DFT results

Mg2Cd2SSe3 (Cm) | DFT (PBEsol) | mean electron effective mass 0.13 electron masses
scheelite-type strontium molybdate(VI) (I4_1/a) | DFT (PBEsol) | mean electron effective mass 2.27 electron masses
Sr2Y2CuAgSeSTe4 (Amm2), SL with (m, n) = (1, 1) | DFT (PBEsol) | mean electron effective mass 0.52 electron masses
Rb2Pt3Se4 (Fmmm) | optB88-vdW | mean electron effective mass 0.67 electron masses
Zn2SeS (P-4m2), SL with (m, n) = (1, 1) | DFT-LDA | mean electron effective mass 0.11 electron masses
Al2Si2SbP (Pc), 2 + 2 superlattice | r2SCAN meta-GGA | mean electron effective mass 0.37 electron masses
CdHgZn4Se2Te4 (C222), 1 + 1 superlattice | HSE06 hybrid DFT | mean electron effective mass 0.07 electron masses
MgZnS2 (P3m1), SL with (m, n) = (2, 2) | DFT (PBEsol) | mean electron effective mass 0.21 electron masses
BeHgSiGeAs4 (P2), SL with (m, n) = (2, 2) | DFT (PBEsol) | mean electron effective mass 0.24 electron masses
c-boron monophosphide | r2SCAN meta-GGA | mean electron effective mass 0.30 electron masses [experimental value: electron mass = 0.67 m_e (zincblende, 300 K)]
ZrSeS (P2/m) | rev-vdW-DF2 | mean electron effective mass 0.41 electron masses
LiNbFeSn (F-43m) | r2SCAN meta-GGA | mean electron effective mass 0.43 electron masses
TiGeO4 (P2_1), SL with (m, n) = (2, 2) | DFT (PBEsol) (remark: doubtful) | mean electron effective mass 2.65 electron masses
Cd2SiGeN4 (I-4), SL with (m, n) = (1, 1) | TM | mean electron effective mass 0.21 electron masses
CsAuSe (Cmcm) | HSE06 hybrid DFT | mean electron effective mass 0.39 electron masses
LiHg2InS4 (I-4) | TASK | mean electron effective mass 0.25 electron masses
HfFeZn4 (F-43m) | r2SCAN+SOC (remark: doubtful) | mean electron effective mass 4.62 electron masses
KAlO2 (potassium metaaluminate) (P6_3/mmc) | DFT (PBEsol) | mean electron effective mass 0.44 electron masses
PtGeSe (P2_13) | GLLB-SC | mean electron effective mass 0.24 electron masses
Cs2BiSbS4 (R3m), 2 + 2 superlattice | HSE06 hybrid DFT | mean electron effective mass 0.27 electron masses
BiSeI (bismuth selenide iodide) (P6_3mc) | GLLB-SC | mean electron effective mass 0.67 electron masses
SnS2 (stannic sulfide) (I-42d) | WC | mean electron effective mass 0.37 electron masses
Na2SrCaSb2 (P-4m2), SL with (m, n) = (1, 1) | WC (remark: doubtful) | mean electron effective mass 0.62 electron masses
Al2NbVO8 (F-43m), SL with (m, n) = (1, 1) | MS2 (remark: doubtful) | mean electron effective mass 6.03 electron masses